First-principles data

Within r2SCAN+U, LaMoO3 (space group Pnma) is found to have a shear modulus of 69 GPa and a Young's modulus of 183 GPa.
Within r²SCAN, BeSnN2 (space group I-42d) is found to have a shear modulus of 101 GPa and a Young's modulus of 252 GPa.
LaAsP4 (space group P21/m) was studied in r2SCAN+rVV10, where its shear modulus equals 30 GPa and its Young's modulus equals 77 GPa.
monoclinic ErTaO4 (space group No. 13) was studied in r²SCAN, where its shear modulus equals 79 GPa and its Young's modulus equals 203 GPa.
Within r2SCAN+rVV10, 1T-ZrSe2 is found to have a shear modulus of 24 GPa and a Young's modulus of 58 GPa.
Si2ON2 (space group Cmc21) was studied in r²SCAN, where its shear modulus equals 102 GPa and its Young's modulus equals 244 GPa. In experiments on Si2ON2 (Cmc21), the shear modulus is 92 GPa (ceramic, hot-pressed) and the Young's modulus is 220 GPa (ceramic, hot-pressed).
Within r²SCAN, cubic BaPtSi (space group No. 198) is found to have a shear modulus of 31 GPa and a Young's modulus of 83 GPa.
Within r²SCAN, hexagonal ZrNiGa (space group No. 189) is found to have a shear modulus of 84 GPa and a Young's modulus of 213 GPa.
Within r2SCAN+U, cubic HfVF6 (space group No. 225) is found to have a shear modulus of 35 GPa and a Young's modulus of 93 GPa.
Within r2SCAN+rVV10, orthorhombic La3SiSb (space group No. 62) is found to have a shear modulus of 27 GPa and a Young's modulus of 70 GPa.
B1 CeSb was studied in r²SCAN, where its shear modulus equals 33 GPa and its Young's modulus equals 82 GPa.
cubic LiPtBi (space group No. 216) was studied in r²SCAN, where its shear modulus equals 19 GPa and its Young's modulus equals 52 GPa.